## MgBe<sub>3</sub>Te<sub>4</sub> (P-43m, #215)
PET-OMat-S (machine-learned potential) results
longitudinal acoustic velocity (polycrystalline average): 4.229 km s⁻¹
v<sub>t</sub> (polycrystal): 2.361 km s⁻¹
Θ<sub>D</sub> (elastic): 265.6 K